First-principles data

When ZnPb4S3Se2 (space group #107) is calculated with PBEsol (remark: doubtful: the gap is so narrow that the bands may be inverted), the effective mass of electrons is 0.22 m_e.
When K2InF5 (space group P4/mmm) is calculated with SG4, the effective mass of electrons is 0.68 m_e.